compound & symmetry & case & method & remark & result \\
\hline
uncovered (111) face of CoSi$_2$ with a terminal silicon–cobalt–silicon trilayer & - & C atom (bonded to 3 H and Si; one of 3 alike) of intact adsorbed SiMe3(OMe), surface coverage 0.91 nm⁻² & r2SCAN ΔSCF on r2SCAN+rVV10 geometries & not checked against measurements & initial-state part of the C 1s shift (relative to C bonded to 3 H and Si in gaseous SiMe3(OMe), after adding the adsorbate-free surface's work function) 1.52 eV \\
single Ta atom on freestanding 1T-PtS$_2$ monolayer with two S vacancies at nearest sites on opposite faces & - & - & RPBE on r2SCAN+rVV10 geometries & not checked against measurements; may not be converged; the empty opening is metastable; a trap on the path costs more to leave & energy barrier for passing through the monolayer from the landing site 0.23 eV \\
amorphous InGaZnO4 & - & O atom (bonded to 2 In, 1 Ga and 1 Zn; 3.38 Å from the defect) at an O vacancy holding one H (charge +1; as H on metal; the missing O was bonded to 1 In, 1 Ga and 2 Zn; nearest metals Zn at 2.1 Å, Ga at 2.1 Å, In at 2.1 Å, Zn at 2.3 Å and Zn at 3.3 Å) & DFT-r2SCAN & not checked against measurements; a learned potential made the glass; without the cell's charged background, about 0.2 eV higher per unit of positive charge; with the core hole its sign may differ & O 1s binding energy shift in the initial-state approximation, relative to the O mean in the pristine film 0.25 eV; initial-state chemical shift of the O 1s XPS binding energy from the same atom's defect-free value -0.01 eV \\
cubic BN & F$\bar{4}$3m, cubic & 1/2[1$\bar{1}$0](111) slip, slip between the widely spaced atomic planes (shuffle) & PBEsol on r2SCAN geometries & not checked against measurements & unstable stacking-fault energy, relaxed only along the normal 7115 mJ/m² \\
Si(111), with one H on each top Si atom & - & etch step (*Si)3SiH + Br2(g) → (*Si)2SiHBr + *SiBr (Br2 breaking the Si-Si back bond), 1.15 nm² cell & transition-state theory on r2SCAN+rVV10 & this method missed its lab check on barriers; a lower path may exist & log10 of the rate per empty site in s⁻¹ for gas-phase reactant at 1 Torr crossing the barrier at 25 °C -9.2; log10 of the rate per empty site in s⁻¹ for gas-phase reactant at 1 Torr crossing the barrier at 250 °C -4.3; log10 of the rate per empty site in s⁻¹ for gas-phase reactant at 1 Torr crossing the barrier at 600 °C -1.6; log10(k/s⁻¹) from the adsorbed state at 25 °C -3.3; log10(k/s⁻¹) from the adsorbed state at 250 °C 3.5; log10(k/s⁻¹) from the adsorbed state at 600 °C 7.0 \\
thermal ALD of Al3Ti on Al-terminated Al3Ti(110) from Ti(N(CH3)2)2Cl2, then AlH3(N(CH3)3) & - & doses: 10 Pa for 2 s then 100 Pa for 10 s, with 5 s purges & a mean-field microkinetic model on RPBE//rev-vdW-DF2 (worse than guessing on published processes) & this model missed its lab check; growth from the precursor alone may be false; the model has no sink for the precursor's carbon, so any that stays limits growth; some by-products' volatility is assumed; saturation is unsure, as dense layers rebuild the surface; the cycles deposit an excess of the co-reactant's metal; the co-reactant alone keeps depositing its own metal & net GPC (Al, 400 °C) 720000 atoms/nm²; net GPC (Ti, 400 °C) 0.00 atoms/nm² \\
acetic acid adsorbed on aminated monoclinic HfO2(001), with 3.8 bridging NH2 and 3.8 bridging OH per nm² & - & coverage 0.95 per nm², reacted: split into C2H3O2 (on Hf) and H (on N), 1 O-H bond opened & RPBE-D3//r2SCAN+rVV10 & not checked against measurements; the surface is metastable, as it has a lower form; other products may be lower & adsorption energy with surface reaction, referenced to the gas-phase molecule (exothermic negative) -1.46 eV \\
NO adsorbed on α-cristobalite SiO2(101) with 4.9 single silanols per nm² & - & coverage 0.61 per nm², intact & ωB97M-V//r2SCAN+rVV10 & the same calculation in r2SCAN+rVV10 missed its lab check & adsorption energy, defined as E(adsorbate/surface) − E(surface) − E(free adsorbate) -0.19 eV \\
gas-phase electron-impact dissociative ionization e + RuCl(NH$_2$) → RuCl⁺ + NH$_2$ + 2e & - & - & ωB97M-V//ωB97X-D3(BJ) & not checked against measurements & reaction threshold energy from thermochemistry at 0 K 11.21 eV \\
a single Ru adatom on one layer of pseudomorphic Pt on W(110) & - & - & RPBE & the same calculation in r2SCAN+rVV10 missed its lab check on metal adatoms; the added element's arrangement is assumed & adatom adsorption energy E$_{ads}$ (gas-phase atom as zero, negative if bound) -3.470 eV \\
decomposition of surface-bound BHCl to surface-bound BH and chlorine adatom on Ir(111) & - & - & harmonic transition-state theory on RPBE//rev-vdW-DF2 & - & log₁₀ of the forward rate constant k$_f$ (s⁻¹) at 200 °C 12.1; log₁₀ of the forward rate constant k$_f$ (s⁻¹) at 300 °C 12.3; log₁₀ of the forward rate constant k$_f$ (s⁻¹) at 400 °C 12.5; log10 of the reverse rate constant in s⁻¹ at 300 °C, per site at unit coverages 8.1 \\
Si2N2O & Cmc21 & Cu on Si's site, charge -2, spin 1/2, about C1 symmetry, nucleus: N with 2 Si at 1.64 Å and 1 Cu at 2.02 Å, 2.02 Å from the atom with the most spin & r2SCAN on HSE06 geometries & - & ¹⁴N quadrupole coupling constant e²qQ/h -1.26 MHz; Voronoi spin population of the atom 0.029 electrons \\
isolated Al$_2$O$_3$(010) slab of 7 cation layers built from the θ phase (C2/m) & - & hkl relative to a 11.8 Å × 2.9 Å × 5.6 Å cell, unpassivated & LDA on r2SCAN+rVV10 geometries & not checked against measurements & energy of the crystal that it was cut from relative to the bulk α (corundum, R-3c) phase 127.8 meV per cation \\
rhodium (111) surface, bare before adsorption, with 8.0 × 10¹⁴ H atoms/cm² adsorbed & - & removal of one surface atom as Rh(g), 0.75 nm^2 surface supercell & rev-vdW-DF2//r2SCAN+rVV10 & not checked against measurements; an upper bound; its electronic state is in doubt; r2SCAN+rVV10's magnetism here may be an artefact & energy required for removal at the least strongly held site found, any ligands being taken from the surface 7.30 eV \\
oxygen vacancy close to the Si(001)–SiO$_2$ interface in structural model 3 & - & 0.3 Å into the Si from interface 1, at a site bonded to 2 Si, Fermi level at the VBM of Si, against O2 molecules & DFT-HSE06 & one site in one model; not checked against measurements & formation energy for a defect charge of 0 4.97 eV \\
4H-SiC(0001), with one H on each top Si atom, after replacing 6.1 H per nm² by F & - & 0.98 nm^2 surface supercell & r2SCAN+rVV10 & on the hexagonally stacked one of this polytype's two terraces; this method missed its lab check on level shifts & E$_{vac}$(modified) − E$_{vac}$(unmodified), each relative to the potential deep in the slab 1.13 eV \\
gas-phase oxidative addition Ir(hfac)(CO) + NH3 → IrH(hfac)(NH2)(CO) & - & hfac: hexafluoroacetylacetonate & PBE0-D3(BJ)//ωB97X-D3(BJ) & the same calculation in ωB97M-V missed its lab check on transition metals' reaction enthalpies; a species has a lower, rearranged form & molar reaction enthalpy Δ$_r$H at T = 298 K -139.7 kJ mol⁻¹ \\
single gas-phase pair of neutral O and Os atoms & - & lowest-energy state found, classical scattering from the repulsive branch, as a function of c.m. collision energy & scalar-relativistic ωB97M-V & not checked against measurements & momentum transfer cross-section σ$_{mt}$ at a collision energy of 100 eV 2.70 Å²; momentum transfer cross-section σ$_{mt}$ at a collision energy of 300 eV 1.73 Å²; momentum transfer cross-section σ$_{mt}$ at a collision energy of 1000 eV 0.933 Å²; momentum transfer cross-section σ$_{mt}$ at a collision energy of 3000 eV 0.455 Å² \\
anatase TiO$_2$(101) after fluorination to 10.3 F nm⁻² & - & reaction Ti* + 4 F* + CH4(g) → Ti vacancy + TiF3(CH3)(g) + HF(g) at a top Ti atom (originally bonded to 4 O and 2 F), 1.16 nm^2 surface supercell & r2SCAN+rVV10 & this method missed its lab check on which materials etch & energy change of the overall reaction per etched atom 5.70 eV \\
the gas-phase dissociative ionization e⁻ + BF(NH2) → BF⁺ + NH2 + 2 e⁻ & - & - & B2GP-PLYP-D3(BJ)//ωB97X-D3(BJ) & not checked against measurements & reaction threshold energy from thermochemistry at 0 K 14.31 eV \\
reaction Al(N(CH3)2)(hfac)* → Al(N(CH3)2)* + hfac* on Al-terminated θ-CuAl2(001) & - & hfac: hexafluoroacetylacetonate & rev-vdW-DF2 & the barrier may be too low, as DFT didn't follow the whole path; the barrier may be far too high, as the path may not begin at the reactant's lowest pose & d(Al–O) at the transition state for the bond being cleaved 2.64 Å; imaginary frequency of the transition state (magnitude, rigid slab) 82 cm⁻¹; Q$_{ads}$^TS (Bader, net) -2.81 e; zero-point vibrational energy correction to the forward reaction barrier -0.05 eV \\
gas-phase oxidative addition IrCp(CO) + H2O → IrHCp(OH)(CO) & - & - & CCSD(T)//ωB97X-D3(BJ) & the same calculation in ωB97M-V missed its lab check on transition metals' reaction enthalpies; strong spin-orbit coupling is left out & molar reaction enthalpy Δ$_r$H at T = 298 K -136.0 kJ mol⁻¹ \\
gas-phase dissociation ZnMeI⁻ → ZnI + CH3⁻ & - & - & ωB97M-V//ωB97X-D3(BJ) & not checked against measurements & E$_{diss}$ at 0 K 3.41 eV \\
bare Ru(0001) surface & - & reaction [C4H9S]* + AlCl3 → Cl* + [C4H9S]AlCl2 at a full inhibitor layer of butanethiol (bound by BuSH → C4H9S* + ½ H2; 5.7 per nm²), supercell area 1.57 nm², p$_{gas}$ = 10 Pa & transition-state theory on rev-vdW-DF2//r2SCAN+rVV10 & not checked against measurements; from a constrained structure, not a true saddle; the separated products may be too high; the top may be a constrained point on the way into the layer; with estimated vibrations & log10 of the site-normalized net reaction rate in s⁻¹ at 150 °C, with competing channels neglected -21.2; log10 of the site-normalized net reaction rate in s⁻¹ at 250 °C, with competing channels neglected -17.1; log10 of the site-normalized net reaction rate in s⁻¹ at 350 °C, with competing channels neglected -14.3 \\
β-Si$_3$N$_4$ & P6$_3$/m, hexagonal & O$_\text{i}$–B$_\text{Si}$ pair, charge -1, atom: N with 1 O at 1.52 Å, 1 B at 1.65 Å and 2 Si at 1.79 to 1.87 Å, 1.5 Å from the defect & PBEsol ΔSCF on r2SCAN geometries & such values missed their lab check & N 1s core-level shift relative to the same site in the perfect crystal 1.43 eV; N 1s core-level binding energy shift relative to the average over N sites in the perfect crystal 1.53 eV \\
reaction HF + Si(NH$_2$)$_3$(CH$_2$SiH$_3$) → SiH$_3$(CH$_3$) + SiF(NH$_2$)$_3$ in aqueous solution & - & solutes in molecular (undissociated) form, 1 M in pure water, implicit solvation only & r2SCAN-D4/SMD//B3LYP-D4 & checked against only a few measurements; the continuum hydrates HF too weakly & Gibbs free energy change for the reaction at 25 °C -152.6 kJ mol⁻¹ \\
near-interface Ge DB (three Ge back bonds) with extra H in HfO$_2$/Ge(001) & - & interface 1 (HfO$_2$ on the upper Ge(001) face), 0.4 Å into the Ge & DFT-HSE06 & one site in one model; a lower structure may be missing; not checked against measurements & binding energy of H relative to a free H atom (positive if bound), charge state 0 before and after binding 2.78 eV; dissociation energy to release a free H atom with the Fermi level at the VBM of Ge (positive if bound) 2.78 eV; binding energy referenced to a single H atom in vacuum (Fermi level midway between the Ge VBM and CBM, positive for exothermic binding) 2.52 eV; H detachment energy to a free atom (electron chemical potential at the Ge conduction band bottom, positive if bound) 2.19 eV \\
reaction Cu(Me-amd)* + O* → Cu* + CH3NC(CH3)(O)NCH3* on Cu(111) & - & Me-amd: N,N'-dimethylacetamidinate & rev-vdW-DF2 & this method puts whole depositions too far uphill & surface reaction energy ΔE, each adsorbate in its own cell 1.24 eV \\
gas-phase reaction Te(OtBu)2 → Te(OtBu) + OtBu & - & - & r2SCAN-D4//PBE0-D3(BJ) & not checked against measurements & DH_298 (bond dissociation enthalpy) 225.5 kJ mol⁻¹ \\
aluminum at the coincidence-lattice interface of ruthenium (0001) with the titanium-terminated (111) face of TiN & - & solute in place of Ru, 3.2 Å away from the interface plane, areal density one solute per 1.01 nm², 16:13 cell matching, rotation angle 13.9°, TiN in-plane strains of 0.3% and 0.3% & DFT-r2SCAN & not checked against measurements; an idealized interface, with no sites tried inside the TiN & segregation energy relative to a substitutional site in bulk Ru (negative = favorable segregation) -0.27 eV \\
YAl2Ge2 & P-3m1 & r2SCAN structure & r2SCAN + spin-orbit coupling & - & a-axis ρ₀λ figure of merit in the constant-mean-free-path approximation 12.9 ×10⁻¹⁶ Ω m²; c-axis ρ₀λ figure of merit in the constant-mean-free-path approximation 91.1 ×10⁻¹⁶ Ω m²; ρ$_{0λ}$ from the directionally averaged conductivity in the constant-mean-free-path approximation 18.0 ×10⁻¹⁶ Ω m² \\
bare NiSi(010), in the setting Pnma, whose b is the shortest axis & - & O atom (in CO; bonded to C) of reacted Cr(CO)6 (split into C5CrO5 (on Ni and Si) and CO (on Ni)), coverage 0.89 per nm² & r2SCAN on r2SCAN+rVV10 geometries & the thin slab distorts; the surface is metastable, as it has a lower form; other products may be lower & Bader effective charge of oxygen in the ground state -1.13 e; Q$_{Bader}$ of O (final state, incl. core-hole charge) -0.72 e; number of electrons gained by the adsorbate on core-hole formation from Bader analysis, which overestimates the charge transfer 0.97 \\